{"formula": "La6Sb4O12Se3", "sg": "Fd-3m", "xc": "r2SCAN", "square root of the per-axis mean-square displacement (MSD) of La at 298 K [Å]": 0.079, "square root of the per-axis mean-square displacement (MSD) of Sb at 298 K [Å]": 0.082, "square root of the per-axis mean-square displacement (MSD) of O at 298 K [Å]": 0.090, "square root of the per-axis mean-square displacement (MSD) of Se at 298 K [Å]": 0.173}